{"formula": "trigonal GaCaGeH", "sg": "P3m1", "xc": "PBE0", "computed E_gap [eV]": 1.62}
{"formula": "Zn2PtO4", "sg": "Cmmm", "xc": "r2SCAN", "electron band mass [m_0]": 0.31}
{"formula": "tetragonal Ti2Si", "sg": "P4/nmm", "xc": "PBEsol", "basal-plane resistivity due to electron-phonon scattering at 300 K [μΩ·cm]": 38.12, "phonon contribution to the c-axis resistivity at 300 K [μΩ·cm]": 60.79, "electron-phonon coupling constant λ": 0.488, "electron MFP at 300 K [nm]": 3.457}
{"formula": "monoclinic GaBrI2", "sg": "Cm", "xc": "LDA", "directionally averaged hole effective mass (harmonic mean) [m_0]": 0.879, "modulus of rigidity (Hill average) [GPa]": 6.56, "E_VRH [GPa]": 16.86, "ν_VRH": 0.285}
{"formula": "tetragonal Al2GaP2Sb", "sg": "I-4m2", "case": "P = 4 GPa", "xc": "PET-MAD-S 1.6 (machine-learned potential)", "atomic volume [Å3/atom]": 22.0}
{"formula": "Hf3SnO8", "sg": "I-42m", "xc": "PBEsol", "average ε_∞": 5.154, "mean long-wavelength refractive index": 2.270, "optical birefringence (extraordinary minus ordinary)": -0.100}
{"formula": "tetragonal AuLiNi6Pt4", "sg": "I4/mmm", "case": "lattice fixed to that of Pt4Pd6LiAu", "xc": "PBEsol", "remark": "without LO-TO splitting", "highest phonon wavenumber at q = 0 (without LO–TO splitting) [cm⁻¹]": 303}
{"formula": "tetragonal Ga4BAs5", "sg": "I-4", "xc": "PBEsol", "remark": "doubtful", "static ε_r": 15.3}